DFT results

At the vdW-DF level, cubic NbCo4Ag (No. 216) shows a N(E) within ~0.2 eV of E_F of 1.492 states/eV per atom, a degree of spin polarisation around E_F of -62.92 % and a highest spin magnetic moment among all atomic sites of 1.173 μB.
According to HISS, Ca2RhNiZn (Imm2) (at 3 GPa) has a N(E) within ~0.2 eV of E_F of 0.292 states/eV per atom.
According to PBEsol+SOC, rhombohedral RuNi2Ag (No. 166) has a N(E) within ~0.2 eV of E_F of 1.190 states/eV per atom.
According to PBEsol, orthorhombic V3Al (No. 65) has a N(E) within ~0.2 eV of E_F of 1.157 states/eV per atom, a Fermi-surface average of v_F of 2.843 10⁵ m/s, a Drude plasma energy ħω_p averaged over directions of 4.863 eV and a directionally averaged resistivity–mean free path product of 7.442 10⁻¹⁶ Ω m².